r²SCAN+rVV10 predicts that rhombohedral Ba6N2Te3 in R-3c has an rms atomic displacement of barium per Cartesian direction at 298 K of 0.119 Å, an rms atomic displacement of nitrogen per Cartesian direction at 298 K of 0.115 Å and an rms atomic displacement of tellurium per Cartesian direction at 298 K of 0.116 Å. r2SCAN meta-GGA predicts that montebrasite (LiAl(PO4)(OH)) (600 K) has an a-axis lattice thermal conductivity of 4.8 W/(m·K), a lattice thermal conductivity along the b axis of 5.5 W/(m·K) and a lattice thermal conductivity κ_l in the c direction of 4.3 W/(m·K).